compound  symmetry  system  theory  remark  result
InB3AsSb3  Pmm2  -  r2SCAN  -  density of states within about 0.2 eV of the Fermi level 0.217 states/eV per atom
Mo3GeSi5  I4mm  -  optPBE-vdW  -  density of states within about 0.2 eV of the Fermi level 0.098 states/eV per atom
rhombohedral Cu2Li2Pd  R-3m  at the lattice parameters of PdCu2Zn2  LDA  -  density of states within about 0.2 eV of the Fermi level 0.260 states/eV per atom
monoclinic MoSi4Ti3  Pm  -4.5% (001) biaxial strain  LDA  -  density of states within about 0.2 eV of the Fermi level 0.594 states/eV per atom
rhombohedral ordered In0.75Ga0.25P  R-3m  pressurized to 1.5 GPa  HSE06  doubtful  density of states within about 0.2 eV of the Fermi level 0.359 states/eV per atom
orthorhombic As2MoTi  Pmc2_1  uniaxial [001] strain of +1%  SOGGA  -  density of states within about 0.2 eV of the Fermi level 0.429 states/eV per atom; energy relative to the unstrained cell 0.876 meV/atom; uniaxial stress, positive in tension 1.812 GPa
tetragonal GeLi8  I4/mmm  -  HSE06  -  density of states within about 0.2 eV of the Fermi level 0.248 states/eV per atom
tetragonal As2NbSn2Ti  P4mm  +4.5% (001) biaxial strain  HSE06  -  density of states within about 0.2 eV of the Fermi level 0.314 states/eV per atom; energy relative to the unstrained cell 61.51 meV/atom; mean in-plane stress, positive in tension 9.991 GPa
trigonal Cl6CuNiRb2  P-3m1  +1% (0001) biaxial strain  MGGAC  doubtful: the average over energy may be far from the value at the Fermi level itself, and can even change the other way  density of states within about 0.2 eV of the Fermi level 0.500 states/eV per atom
tetragonal ordered ScRu2Ga0.5In0.5  P4/mmm  -  MS2  -  density of states within about 0.2 eV of the Fermi level 1.085 states/eV per atom
tetragonal O5Pb2Ti2  P4/mmm  -  vdW-DF3-opt2  -  density of states within about 0.2 eV of the Fermi level 0.339 states/eV per atom
trigonal Ag3Ba2NiSi2  P3m1  at the lattice parameters of Ba2NiCu3Si2  optB86b-vdW  -  density of states within about 0.2 eV of the Fermi level 0.457 states/eV per atom
trigonal Au3In3Ni3Sn  P3m1  -  revTPSS  -  density of states within about 0.2 eV of the Fermi level 0.479 states/eV per atom
cubic tricopper silicide  Fm-3m  at the lattice parameters of Fe3Si  TM  -  density of states within about 0.2 eV of the Fermi level 0.208 states/eV per atom; mean Fermi velocity 11.29 10⁵ m/s
orthorhombic AuS3Ta  Cmcm  pressurized to 8 GPa  PBEsol  -  density of states within about 0.2 eV of the Fermi level 0.060 states/eV per atom
cubic CSn2  Fm-3m  -  r2SCAN  -  density of states within about 0.2 eV of the Fermi level 0.273 states/eV per atom; mean Fermi velocity 7.891 10⁵ m/s
monoclinic Al5Ni2Ru3  P2/m  -  LDA (VWN)  -  density of states within about 0.2 eV of the Fermi level 0.224 states/eV per atom
tetragonal ordered LaPd2Ga0.5Al1.5  P-4m2  uniaxial [001] strain of -1.2%  vdW-DF  -  density of states within about 0.2 eV of the Fermi level 0.646 states/eV per atom
tetragonal AuFeGa2Rh4  P4/mmm  -  PBEsol  -  density of states within about 0.2 eV of the Fermi level 0.674 states/eV per atom; spin polarisation near the Fermi level 0.30 %; largest spin moment on one atom 3.064 μB; magnetocrystalline anisotropy (positive for an easy axis) 0.083 meV/atom; magnetocrystalline anisotropy per volume (positive for an easy axis) 0.958 MJ/m³; orbital moment of the most magnetic element 0.064 μB
tetragonal CuFe4Ta5  P4/mmm  at the lattice parameters of Hf5Fe4Cu  PBEsol  -  density of states within about 0.2 eV of the Fermi level 0.833 states/eV per atom; spin polarisation near the Fermi level 47.44 %; largest spin moment on one atom 1.247 μB
DyZnSi  P-6m2  -  HSE06  -  density of states within about 0.2 eV of the Fermi level 0.322 states/eV per atom; spin polarisation near the Fermi level -1.33 %; largest spin moment on one atom 5.104 μB
trigonal SeTe5Ti3  P3m1  -  r2SCAN+D3(BJ)  -  density of states within about 0.2 eV of the Fermi level 0.410 states/eV per atom
tetragonal Al4Ni5W  P4/mmm  +1.5% (001) biaxial strain  v2-sregTM  -  density of states within about 0.2 eV of the Fermi level 0.611 states/eV per atom
MgIrRuMnC  Pmmm  -  r2SCAN+rVV10  not the ground state  density of states within about 0.2 eV of the Fermi level 0.446 states/eV per atom; spin polarisation near the Fermi level 23.32 %; largest spin moment on one atom 3.281 μB